Computed values

Task: estimate the DFT (r2SCAN) result for Ir1 La3 O7 [Cmcm].
Answer: convex hull distance ΔE_hull 0.0 meV/atom, atomisation energy per atom 6.39 eV per atom, crystal density 7.50 g/cm^3 and energy of formation including the spin-orbit interaction -2.875 eV per atom

Task: estimate the DFT (r2SCAN) result for Cu1 O7 Y4 [C2/m].
Answer: convex hull distance ΔE_hull 59 meV/atom, atomisation energy per atom 6.65 eV per atom and crystal density 5.71 g/cm^3